At the HSE06 (relaxed in HSE06) level, low-density amorphous InGaZnO4 (4.75 g/cm³) with an O vacancy (EF = E_CBM, μ = ½E(O2)) (remark: a learned potential made the glass; not checked against measurements) shows a sample-to-sample standard deviation of the sum of the lowest formation energy and the long-range migration barrier, charge state +2 of 0.18 eV.